Simulation summary

At the vdW-DF2 level, a (11-20)-oriented PbSnTe₂ surface (space group R3m, #160) (4.4 Å film) shows an ionization potential of 5.1 eV.
At the GGA-PBEsol level, the (010) surface of Cs2Li3Br5 (space group C2/m) (6.5 Å film) shows an ionization potential of 5.7 eV.